Relaxed structures from a DFT study of Ir(C2H4)2(acac) adsorbed on Ir(211) precovered with 5.5 H per nm²

They can include metastable forms and reference structures, such as a clean host or a free molecule. Learned potentials proposed many of the starting structures, and made any amorphous part.

A slab (C9H25Ir121O2), relaxed in rev-vdW-DF2 with the first 60 atoms held:
157
Lattice="13.643 0 0 -2.7286 13.3674 0 0 0 27.5" pbc="T T F"
Ir 6.822 0 6
Ir -0.273 1.337 6
Ir 6.276 2.674 6
Ir -0.819 4.01 6
Ir 5.73 5.347 6
Ir -1.364 6.684 6
Ir 5.184 8.02 6
Ir -1.91 9.357 6
Ir 4.639 10.694 6
Ir -2.456 12.031 6
Ir 2.183 0.446 6.788
Ir 8.732 1.782 6.788
Ir 1.637 3.119 6.788
Ir 8.186 4.456 6.788
Ir 1.091 5.792 6.788
Ir 7.64 7.129 6.788
Ir 0.546 8.466 6.788
Ir 7.094 9.803 6.788
Ir 0 11.139 6.788
Ir 6.549 12.476 6.788
Ir 11.187 0.891 7.575
Ir 4.093 2.228 7.575
Ir 10.642 3.565 7.575
Ir 3.547 4.901 7.575
Ir 10.096 6.238 7.575
Ir 3.002 7.575 7.575
Ir 9.55 8.912 7.575
Ir 2.456 10.248 7.575
Ir 9.004 11.585 7.575
Ir 1.91 12.922 7.575
Ir 0 0 8.363
Ir 6.549 1.337 8.363
Ir -0.546 2.674 8.363
Ir 6.003 4.01 8.363
Ir -1.091 5.347 8.363
Ir 5.457 6.684 8.363
Ir -1.637 8.02 8.363
Ir 4.912 9.357 8.363
Ir -2.183 10.694 8.363
Ir 4.366 12.031 8.363
Ir 9.004 0.446 9.151
Ir 1.91 1.782 9.151
Ir 8.459 3.119 9.151
Ir 1.364 4.456 9.151
Ir 7.913 5.792 9.151
Ir 0.819 7.129 9.151
Ir 7.367 8.466 9.151
Ir 0.273 9.803 9.151
Ir 6.822 11.139 9.151
Ir -0.273 12.476 9.151
Ir 4.366 0.891 9.938
Ir 10.914 2.228 9.938
Ir 3.82 3.565 9.938
Ir 10.369 4.901 9.938
Ir 3.274 6.238 9.938
Ir 9.823 7.575 9.938
Ir 2.729 8.912 9.938
Ir 9.277 10.248 9.938
Ir 2.183 11.585 9.938
Ir 8.732 12.922 9.938
Ir 6.792 0 10.713
Ir 13.34 1.332 10.718
Ir 6.247 2.67 10.711
Ir 12.799 4.004 10.704
Ir 5.703 5.342 10.711
Ir 12.256 6.682 10.71
Ir 5.155 8.013 10.713
Ir 11.701 9.35 10.722
Ir 4.606 10.69 10.714
Ir 11.155 12.026 10.722
Ir 2.145 0.436 11.474
Ir 8.695 1.776 11.463
Ir 1.605 3.113 11.463
Ir 8.152 4.445 11.455
Ir 1.068 5.791 11.459
Ir 7.609 7.128 11.457
Ir 0.519 8.464 11.467
Ir 7.055 9.794 11.47
Ir -0.033 11.131 11.465
Ir 6.506 12.466 11.469
Ir 11.192 0.905 12.29
Ir 4.107 2.232 12.276
Ir 10.65 3.565 12.272
Ir 3.56 4.906 12.274
Ir 10.097 6.245 12.266
Ir 3.01 7.577 12.279
Ir 9.563 8.876 12.32
Ir 2.465 10.249 12.285
Ir 9.006 11.58 12.266
Ir 1.919 12.925 12.28
Ir 6.553 1.351 13.109
Ir -0.54 2.684 13.132
Ir 6.02 4.015 13.123
Ir -1.08 5.346 13.092
Ir 5.467 6.683 13.132
Ir -1.631 8.016 13.119
Ir 4.934 9.355 13.138
Ir -2.179 10.691 13.117
Ir 4.392 12.055 13.145
Ir 0.019 0.016 13.157
Ir 9.006 0.45 13.779
Ir 1.889 1.794 13.78
Ir 8.445 3.123 13.781
Ir 1.329 4.456 13.777
Ir 7.871 5.795 13.754
Ir 0.779 7.115 13.776
Ir 7.346 8.465 13.783
Ir 0.233 9.796 13.783
Ir 6.81 11.133 13.785
Ir -0.299 12.46 13.779
Ir 10.316 4.879 14.465
Ir 9.181 10.253 14.541
Ir 8.638 12.903 14.541
Ir 4.258 0.885 14.555
Ir 10.814 2.224 14.571
Ir 3.732 3.551 14.551
Ir 3.171 6.204 14.555
Ir 2.619 8.877 14.581
Ir 2.072 11.575 14.582
Ir 9.792 7.526 14.682
H 13.071 0.04 14.835
H 4.372 9.273 14.805
H 3.845 11.914 14.808
H 10.185 9.125 15.438
H 4.471 2.309 15.63
H 3.917 4.98 15.637
H 3.179 7.587 15.706
H 2.496 10.257 15.734
H 9.26 11.615 15.685
H 2.088 12.984 15.704
H 8.508 1.114 16.36
H 7.282 2.488 16.406
O 11.004 5.288 16.353
H -0.892 7.241 16.424
C 10.691 6.637 16.53
H 12.401 2.648 16.744
C 8.212 2.069 16.802
Ir 9.768 3.587 16.794
C 9.334 7.069 16.784
H 6.827 7.919 16.79
H 6.024 6.314 16.874
C 8.162 6.231 16.993
O 8.16 4.968 17.062
C 11.877 7.382 17.078
H 11.671 8.457 17.161
C 11.496 2.452 17.334
C 6.855 6.923 17.254
H 9.235 8.052 17.254
H 11.317 1.387 17.509
C 8.628 2.384 18.119
H 12.125 6.982 18.077
H 6.726 7.039 18.344
C 11.162 3.397 18.376
H 11.752 4.315 18.444
H 9.238 1.659 18.663
H 8.018 3.039 18.748
H 10.769 3.051 19.332

A slab (C9H25Ir121O2), relaxed in rev-vdW-DF2 with the first 60 atoms held:
157
Lattice="13.643 0 0 -2.7286 13.3674 0 0 0 27.5" pbc="T T F"
Ir 6.822 0 6
Ir -0.273 1.337 6
Ir 6.276 2.674 6
Ir -0.819 4.01 6
Ir 5.73 5.347 6
Ir -1.364 6.684 6
Ir 5.184 8.02 6
Ir -1.91 9.357 6
Ir 4.639 10.694 6
Ir -2.456 12.031 6
Ir 2.183 0.446 6.788
Ir 8.732 1.782 6.788
Ir 1.637 3.119 6.788
Ir 8.186 4.456 6.788
Ir 1.091 5.792 6.788
Ir 7.64 7.129 6.788
Ir 0.546 8.466 6.788
Ir 7.094 9.803 6.788
Ir 0 11.139 6.788
Ir 6.549 12.476 6.788
Ir 11.187 0.891 7.575
Ir 4.093 2.228 7.575
Ir 10.642 3.565 7.575
Ir 3.547 4.901 7.575
Ir 10.096 6.238 7.575
Ir 3.002 7.575 7.575
Ir 9.55 8.912 7.575
Ir 2.456 10.248 7.575
Ir 9.004 11.585 7.575
Ir 1.91 12.922 7.575
Ir 0 0 8.363
Ir 6.549 1.337 8.363
Ir -0.546 2.674 8.363
Ir 6.003 4.01 8.363
Ir -1.091 5.347 8.363
Ir 5.457 6.684 8.363
Ir -1.637 8.02 8.363
Ir 4.912 9.357 8.363
Ir -2.183 10.694 8.363
Ir 4.366 12.031 8.363
Ir 9.004 0.446 9.151
Ir 1.91 1.782 9.151
Ir 8.459 3.119 9.151
Ir 1.364 4.456 9.151
Ir 7.913 5.792 9.151
Ir 0.819 7.129 9.151
Ir 7.367 8.466 9.151
Ir 0.273 9.803 9.151
Ir 6.822 11.139 9.151
Ir -0.273 12.476 9.151
Ir 4.366 0.891 9.938
Ir 10.914 2.228 9.938
Ir 3.82 3.565 9.938
Ir 10.369 4.901 9.938
Ir 3.274 6.238 9.938
Ir 9.823 7.575 9.938
Ir 2.729 8.912 9.938
Ir 9.277 10.248 9.938
Ir 2.183 11.585 9.938
Ir 8.732 12.922 9.938
Ir 13.34 1.329 10.718
Ir 6.243 2.67 10.714
Ir 12.798 4 10.709
Ir 5.7 5.348 10.713
Ir 12.256 6.68 10.71
Ir 5.156 8.017 10.709
Ir 11.701 9.352 10.723
Ir 4.609 10.687 10.712
Ir 11.158 12.027 10.715
Ir 4.063 13.365 10.713
Ir 2.155 0.44 11.469
Ir 8.685 1.777 11.47
Ir 1.608 3.11 11.471
Ir 8.141 4.447 11.467
Ir 1.068 5.785 11.457
Ir 7.609 7.13 11.458
Ir 0.519 8.463 11.462
Ir 7.065 9.796 11.457
Ir -0.031 11.136 11.466
Ir 6.506 12.466 11.466
Ir 11.194 0.906 12.29
Ir 4.102 2.232 12.283
Ir 10.647 3.564 12.274
Ir 3.557 4.905 12.281
Ir 10.095 6.248 12.263
Ir 3.014 7.578 12.273
Ir 9.562 8.879 12.322
Ir 2.468 10.249 12.282
Ir 9.011 11.58 12.259
Ir 1.919 12.922 12.282
Ir 13.64 -0.001 13.127
Ir 6.579 1.347 13.136
Ir 13.095 2.671 13.131
Ir 6.036 4.026 13.149
Ir -1.078 5.351 13.092
Ir 5.464 6.697 13.13
Ir -1.629 8.014 13.12
Ir 4.921 9.356 13.118
Ir -2.178 10.692 13.115
Ir 4.394 12.039 13.143
Ir 9.023 0.44 13.779
Ir 1.862 1.774 13.781
Ir 8.478 3.132 13.789
Ir 1.319 4.451 13.775
Ir 7.885 5.814 13.759
Ir 0.78 7.116 13.773
Ir 7.333 8.477 13.783
Ir 0.23 9.793 13.776
Ir 6.806 11.124 13.782
Ir -0.32 12.467 13.779
Ir 10.333 4.887 14.469
Ir 9.19 10.273 14.543
Ir 8.647 12.898 14.523
Ir 4.24 0.866 14.578
Ir 10.836 2.211 14.576
Ir 3.704 3.556 14.579
Ir 3.158 6.23 14.553
Ir 2.615 8.875 14.551
Ir 2.069 11.548 14.577
Ir 9.795 7.533 14.683
H 5.995 1.225 14.8
H 5.474 3.888 14.809
H 3.825 11.945 14.805
H 10.184 9.13 15.435
H 3.357 7.646 15.641
H 9.42 11.668 15.631
H 4.125 2.236 15.736
H 3.703 4.961 15.706
H 2.63 10.261 15.7
H 1.946 12.928 15.735
O 11.027 5.316 16.348
H 8.603 1.098 16.427
H -0.893 7.29 16.437
H 7.36 2.456 16.474
C 10.698 6.66 16.53
H 12.456 2.624 16.672
Ir 9.822 3.591 16.808
C 9.334 7.07 16.782
H 6.796 7.858 16.755
C 8.3 2.054 16.863
H 6.035 6.239 16.91
C 8.178 6.211 16.992
O 8.2 4.948 17.069
C 11.872 7.417 17.087
H 11.651 8.488 17.176
C 11.565 2.442 17.288
C 6.858 6.88 17.253
H 9.216 8.052 17.252
H 11.381 1.38 17.48
H 12.12 7.015 18.086
C 8.723 2.394 18.172
C 11.275 3.397 18.334
H 6.746 7.033 18.34
H 11.872 4.312 18.372
H 9.351 1.687 18.72
H 8.108 3.047 18.798
H 10.917 3.06 19.308

A slab (C9H25Ir121O2), relaxed in rev-vdW-DF2 with the first 60 atoms held:
157
Lattice="13.643 0 0 -2.7286 13.3674 0 0 0 27.5" pbc="T T F"
Ir 6.822 0 6
Ir -0.273 1.337 6
Ir 6.276 2.674 6
Ir -0.819 4.01 6
Ir 5.73 5.347 6
Ir -1.364 6.684 6
Ir 5.184 8.02 6
Ir -1.91 9.357 6
Ir 4.639 10.694 6
Ir -2.456 12.031 6
Ir 2.183 0.446 6.788
Ir 8.732 1.782 6.788
Ir 1.637 3.119 6.788
Ir 8.186 4.456 6.788
Ir 1.091 5.792 6.788
Ir 7.64 7.129 6.788
Ir 0.546 8.466 6.788
Ir 7.094 9.803 6.788
Ir 0 11.139 6.788
Ir 6.549 12.476 6.788
Ir 11.187 0.891 7.575
Ir 4.093 2.228 7.575
Ir 10.642 3.565 7.575
Ir 3.547 4.901 7.575
Ir 10.096 6.238 7.575
Ir 3.002 7.575 7.575
Ir 9.55 8.912 7.575
Ir 2.456 10.248 7.575
Ir 9.004 11.585 7.575
Ir 1.91 12.922 7.575
Ir 0 0 8.363
Ir 6.549 1.337 8.363
Ir -0.546 2.674 8.363
Ir 6.003 4.01 8.363
Ir -1.091 5.347 8.363
Ir 5.457 6.684 8.363
Ir -1.637 8.02 8.363
Ir 4.912 9.357 8.363
Ir -2.183 10.694 8.363
Ir 4.366 12.031 8.363
Ir 9.004 0.446 9.151
Ir 1.91 1.782 9.151
Ir 8.459 3.119 9.151
Ir 1.364 4.456 9.151
Ir 7.913 5.792 9.151
Ir 0.819 7.129 9.151
Ir 7.367 8.466 9.151
Ir 0.273 9.803 9.151
Ir 6.822 11.139 9.151
Ir -0.273 12.476 9.151
Ir 4.366 0.891 9.938
Ir 10.914 2.228 9.938
Ir 3.82 3.565 9.938
Ir 10.369 4.901 9.938
Ir 3.274 6.238 9.938
Ir 9.823 7.575 9.938
Ir 2.729 8.912 9.938
Ir 9.277 10.248 9.938
Ir 2.183 11.585 9.938
Ir 8.732 12.922 9.938
Ir 13.346 1.332 10.717
Ir 6.252 2.673 10.716
Ir 12.798 4.001 10.715
Ir 5.704 5.343 10.71
Ir 12.248 6.678 10.714
Ir 5.155 8.015 10.716
Ir 11.706 9.357 10.716
Ir 4.605 10.686 10.708
Ir 11.161 12.033 10.717
Ir 4.061 13.363 10.708
Ir 2.149 0.449 11.492
Ir 8.693 1.777 11.468
Ir 1.608 3.101 11.487
Ir 8.154 4.454 11.466
Ir 1.059 5.783 11.456
Ir 7.609 7.124 11.462
Ir 0.506 8.459 11.468
Ir 7.057 9.791 11.472
Ir -0.029 11.144 11.461
Ir 6.512 12.47 11.463
Ir 11.199 0.895 12.276
Ir 4.079 2.244 12.271
Ir 10.653 3.568 12.273
Ir 3.552 4.9 12.261
Ir 10.106 6.239 12.28
Ir 3.005 7.573 12.268
Ir 9.563 8.915 12.281
Ir 2.461 10.258 12.277
Ir 9.02 11.587 12.271
Ir 1.912 12.957 12.303
Ir 6.573 1.347 13.141
Ir -0.546 2.677 13.114
Ir 5.996 4.019 13.116
Ir -1.082 5.344 13.123
Ir 5.465 6.677 13.114
Ir -1.607 8.034 13.144
Ir -2.173 10.703 13.122
Ir 4.377 12.027 13.086
Ir -2.719 13.361 13.114
Ir 4.932 9.37 13.152
Ir 8.989 0.437 13.776
Ir 8.434 3.131 13.776
Ir 1.333 4.473 13.768
Ir 7.879 5.787 13.782
Ir 0.793 7.104 13.778
Ir 7.347 8.451 13.779
Ir 0.273 9.816 13.781
Ir 6.803 11.142 13.779
Ir -0.279 12.458 13.781
Ir 1.855 1.781 13.908
Ir 3.181 6.223 14.539
Ir 2.624 8.876 14.534
Ir 8.632 12.897 14.548
Ir 4.338 0.87 14.571
Ir 10.81 2.215 14.551
Ir 3.745 3.568 14.593
Ir 10.271 4.872 14.554
Ir 9.73 7.554 14.581
Ir 9.173 10.239 14.555
Ir 2.103 11.529 14.594
H 6.106 1.175 14.812
H 11.504 7.923 14.803
H 4.331 9.36 14.829
H 11.412 0.945 15.645
H 11.011 3.633 15.639
H 4.05 5.052 15.563
H 9.373 11.658 15.635
H 10.287 6.258 15.701
H 3.238 7.596 15.671
H 9.736 8.974 15.698
H 3.885 11.981 15.691
C 1.771 2.08 16.075
H 1.021 2.869 16.213
C 3.143 2.622 16.438
O 4.145 1.656 16.515
C 3.265 11.889 16.634
C 1.299 0.852 16.703
Ir 1.266 12.76 16.809
H 12.928 1.609 16.861
O -0.769 13.148 16.881
H 6.321 0.655 17
H 3.363 10.92 17.128
C -0.062 0.86 17.323
H 10.389 13.234 17.282
C 3.233 13.081 17.428
H -0.324 10.728 17.471
H 2.454 4.327 17.58
C 3.171 3.5 17.675
H 1.404 10.181 17.742
H 4.175 3.917 17.828
C 0.682 10.999 17.808
H 0.074 1.134 18.385
H 3.372 12.988 18.508
H 2.904 2.895 18.561
C 0.848 12.033 18.786
H -0.033 12.527 19.203
H 1.715 12.013 19.45

A slab (C9H25Ir121O2), relaxed in rev-vdW-DF2 with the first 60 atoms held:
157
Lattice="13.643 0 0 -2.7286 13.3674 0 0 0 27.5" pbc="T T F"
Ir 6.822 0 6
Ir -0.273 1.337 6
Ir 6.276 2.674 6
Ir -0.819 4.01 6
Ir 5.73 5.347 6
Ir -1.364 6.684 6
Ir 5.184 8.02 6
Ir -1.91 9.357 6
Ir 4.639 10.694 6
Ir -2.456 12.031 6
Ir 2.183 0.446 6.788
Ir 8.732 1.782 6.788
Ir 1.637 3.119 6.788
Ir 8.186 4.456 6.788
Ir 1.091 5.792 6.788
Ir 7.64 7.129 6.788
Ir 0.546 8.466 6.788
Ir 7.094 9.803 6.788
Ir 0 11.139 6.788
Ir 6.549 12.476 6.788
Ir 11.187 0.891 7.575
Ir 4.093 2.228 7.575
Ir 10.642 3.565 7.575
Ir 3.547 4.901 7.575
Ir 10.096 6.238 7.575
Ir 3.002 7.575 7.575
Ir 9.55 8.912 7.575
Ir 2.456 10.248 7.575
Ir 9.004 11.585 7.575
Ir 1.91 12.922 7.575
Ir 0 0 8.363
Ir 6.549 1.337 8.363
Ir -0.546 2.674 8.363
Ir 6.003 4.01 8.363
Ir -1.091 5.347 8.363
Ir 5.457 6.684 8.363
Ir -1.637 8.02 8.363
Ir 4.912 9.357 8.363
Ir -2.183 10.694 8.363
Ir 4.366 12.031 8.363
Ir 9.004 0.446 9.151
Ir 1.91 1.782 9.151
Ir 8.459 3.119 9.151
Ir 1.364 4.456 9.151
Ir 7.913 5.792 9.151
Ir 0.819 7.129 9.151
Ir 7.367 8.466 9.151
Ir 0.273 9.803 9.151
Ir 6.822 11.139 9.151
Ir -0.273 12.476 9.151
Ir 4.366 0.891 9.938
Ir 10.914 2.228 9.938
Ir 3.82 3.565 9.938
Ir 10.369 4.901 9.938
Ir 3.274 6.238 9.938
Ir 9.823 7.575 9.938
Ir 2.729 8.912 9.938
Ir 9.277 10.248 9.938
Ir 2.183 11.585 9.938
Ir 8.732 12.922 9.938
Ir 6.793 0.001 10.711
Ir 13.342 1.33 10.718
Ir 6.247 2.669 10.709
Ir 12.799 4.001 10.709
Ir 5.701 5.342 10.713
Ir 12.254 6.681 10.711
Ir 5.153 8.016 10.714
Ir 11.7 9.35 10.723
Ir 4.605 10.691 10.712
Ir 11.157 12.025 10.716
Ir 2.154 0.437 11.461
Ir 8.694 1.779 11.461
Ir 1.606 3.114 11.467
Ir 8.15 4.447 11.454
Ir 1.069 5.79 11.462
Ir 7.6 7.126 11.47
Ir 0.521 8.461 11.47
Ir 7.055 9.793 11.468
Ir -0.031 11.131 11.464
Ir 6.505 12.467 11.466
Ir 11.194 0.907 12.288
Ir 4.109 2.232 12.275
Ir 10.648 3.563 12.273
Ir 3.558 4.903 12.281
Ir 10.096 6.246 12.265
Ir 3.009 7.576 12.282
Ir 9.562 8.879 12.322
Ir 2.466 10.25 12.285
Ir 9.007 11.582 12.259
Ir 1.92 12.925 12.28
Ir 0.001 0.004 13.13
Ir 6.555 1.351 13.111
Ir 13.095 2.666 13.135
Ir 6.017 4.008 13.122
Ir -1.08 5.344 13.092
Ir -1.633 8.015 13.116
Ir 4.94 9.368 13.142
Ir -2.176 10.696 13.114
Ir 4.392 12.055 13.145
Ir 5.488 6.69 13.152
Ir 9.005 0.45 13.774
Ir 1.866 1.774 13.775
Ir 8.445 3.126 13.783
Ir 1.318 4.449 13.776
Ir 7.891 5.786 13.759
Ir 0.775 7.114 13.778
Ir 7.367 8.485 13.791
Ir 0.227 9.795 13.779
Ir 6.822 11.143 13.787
Ir -0.318 12.469 13.774
Ir 10.325 4.877 14.468
Ir 9.202 10.28 14.546
Ir 8.648 12.911 14.524
Ir 4.245 0.882 14.552
Ir 10.819 2.211 14.573
Ir 3.708 3.528 14.551
Ir 3.162 6.201 14.581
Ir 2.603 8.887 14.579
Ir 2.062 11.577 14.578
Ir 9.803 7.528 14.684
H 4.914 6.602 14.809
H 4.357 9.254 14.809
H 3.832 11.914 14.805
H 10.203 9.127 15.424
H 4.446 2.3 15.641
H 9.435 11.682 15.626
H 3.716 4.913 15.704
H 3.033 7.579 15.738
H 2.488 10.259 15.735
H 2.071 12.981 15.702
O 11.025 5.292 16.35
H 8.525 1.118 16.372
H 7.302 2.494 16.425
H -0.868 7.24 16.413
C 10.714 6.642 16.526
H 12.421 2.639 16.735
H 6.805 7.867 16.733
C 8.234 2.074 16.817
Ir 9.79 3.588 16.799
C 9.36 7.074 16.79
C 8.192 6.236 17.017
O 8.188 4.972 17.078
H 6.049 6.271 17.082
C 11.904 7.385 17.068
H 11.701 8.461 17.148
C 11.52 2.449 17.331
C 6.894 6.933 17.309
H 9.264 8.058 17.259
H 11.337 1.385 17.511
C 8.657 2.388 18.132
H 12.154 6.988 18.068
C 11.194 3.398 18.372
H 11.786 4.315 18.434
H 6.86 7.188 18.383
H 9.268 1.662 18.673
H 8.051 3.044 18.764
H 10.806 3.055 19.333

A slab (C9H25Ir121O2), relaxed in rev-vdW-DF2 with the first 60 atoms held:
157
Lattice="13.643 0 0 -2.7286 13.3674 0 0 0 27.5" pbc="T T F"
Ir 6.822 0 6
Ir -0.273 1.337 6
Ir 6.276 2.674 6
Ir -0.819 4.01 6
Ir 5.73 5.347 6
Ir -1.364 6.684 6
Ir 5.184 8.02 6
Ir -1.91 9.357 6
Ir 4.639 10.694 6
Ir -2.456 12.031 6
Ir 2.183 0.446 6.788
Ir 8.732 1.782 6.788
Ir 1.637 3.119 6.788
Ir 8.186 4.456 6.788
Ir 1.091 5.792 6.788
Ir 7.64 7.129 6.788
Ir 0.546 8.466 6.788
Ir 7.094 9.803 6.788
Ir 0 11.139 6.788
Ir 6.549 12.476 6.788
Ir 11.187 0.891 7.575
Ir 4.093 2.228 7.575
Ir 10.642 3.565 7.575
Ir 3.547 4.901 7.575
Ir 10.096 6.238 7.575
Ir 3.002 7.575 7.575
Ir 9.55 8.912 7.575
Ir 2.456 10.248 7.575
Ir 9.004 11.585 7.575
Ir 1.91 12.922 7.575
Ir 0 0 8.363
Ir 6.549 1.337 8.363
Ir -0.546 2.674 8.363
Ir 6.003 4.01 8.363
Ir -1.091 5.347 8.363
Ir 5.457 6.684 8.363
Ir -1.637 8.02 8.363
Ir 4.912 9.357 8.363
Ir -2.183 10.694 8.363
Ir 4.366 12.031 8.363
Ir 9.004 0.446 9.151
Ir 1.91 1.782 9.151
Ir 8.459 3.119 9.151
Ir 1.364 4.456 9.151
Ir 7.913 5.792 9.151
Ir 0.819 7.129 9.151
Ir 7.367 8.466 9.151
Ir 0.273 9.803 9.151
Ir 6.822 11.139 9.151
Ir -0.273 12.476 9.151
Ir 4.366 0.891 9.938
Ir 10.914 2.228 9.938
Ir 3.82 3.565 9.938
Ir 10.369 4.901 9.938
Ir 3.274 6.238 9.938
Ir 9.823 7.575 9.938
Ir 2.729 8.912 9.938
Ir 9.277 10.248 9.938
Ir 2.183 11.585 9.938
Ir 8.732 12.922 9.938
Ir 13.344 1.333 10.715
Ir 6.248 2.67 10.716
Ir 12.799 4.006 10.713
Ir 5.704 5.343 10.717
Ir 12.248 6.678 10.718
Ir 5.158 8.015 10.716
Ir 11.702 9.35 10.718
Ir 4.609 10.689 10.716
Ir 11.162 12.028 10.713
Ir 4.063 13.362 10.713
Ir 2.151 0.44 11.463
Ir 8.696 1.774 11.458
Ir 1.608 3.113 11.463
Ir 8.157 4.452 11.46
Ir 1.059 5.786 11.464
Ir 7.613 7.124 11.466
Ir 0.514 8.459 11.466
Ir 7.063 9.797 11.459
Ir -0.033 11.132 11.462
Ir 6.512 12.469 11.458
Ir 11.193 0.892 12.268
Ir 4.104 2.233 12.277
Ir 10.651 3.561 12.265
Ir 3.559 4.905 12.277
Ir 10.097 6.244 12.31
Ir 3.013 7.576 12.277
Ir 9.553 8.902 12.294
Ir 2.466 10.249 12.276
Ir 9.012 11.589 12.259
Ir 1.92 12.925 12.277
Ir 0.006 0.002 13.117
Ir 6.548 1.334 13.118
Ir -0.54 2.676 13.121
Ir 6.01 4.013 13.127
Ir -1.083 5.346 13.114
Ir 5.468 6.685 13.128
Ir -1.626 8.023 13.114
Ir 4.918 9.357 13.124
Ir -2.176 10.698 13.11
Ir 4.362 12.034 13.119
Ir 8.964 0.436 13.775
Ir 1.875 1.777 13.78
Ir 8.418 3.107 13.774
Ir 1.333 4.448 13.78
Ir 7.881 5.773 13.772
Ir 0.787 7.122 13.782
Ir 7.33 8.474 13.776
Ir 0.24 9.799 13.781
Ir 6.774 11.138 13.775
Ir -0.308 12.471 13.778
Ir 10.804 2.193 14.523
Ir 10.311 4.842 14.548
Ir 9.178 10.272 14.525
Ir 8.626 12.904 14.543
Ir 4.263 0.871 14.553
Ir 3.721 3.544 14.554
Ir 3.175 6.218 14.555
Ir 2.628 8.893 14.553
Ir 2.081 11.566 14.553
Ir 9.767 7.573 14.65
H 10.898 6.312 15.278
H 10.321 9.169 15.276
H 11.578 0.954 15.596
H 4.467 2.304 15.625
H 3.911 4.977 15.632
H 3.376 7.65 15.627
H 2.831 10.326 15.624
H 9.398 11.681 15.622
H 2.281 12.998 15.625
H 10.838 3.696 15.891
H -0.354 4.78 16.477
H 6.624 7.431 16.547
H 12.962 2.99 16.749
H 6.417 5.654 16.71
C 9.265 7.498 16.87
H 8.704 8.431 16.968
C -0.787 4.011 17.126
C 8.415 6.339 17.095
C 6.928 6.539 17.112
H 9.299 2.268 17.34
H -1.474 9.064 17.266
O 8.816 5.165 17.355
C 10.623 7.591 17.401
Ir 10.809 4.558 17.496
H 10.531 9.765 17.459
O 11.369 6.599 17.635
C 11.189 8.939 17.751
H 10.989 1.836 17.906
C 10.177 2.569 17.92
H 6.613 6.664 18.163
C 12.663 4.255 18.5
H 11.356 8.969 18.84
H -0.679 5.212 18.935
C 10.001 3.402 19.07
H 12.642 3.413 19.195
H 9.001 3.776 19.304
H 10.661 3.304 19.934
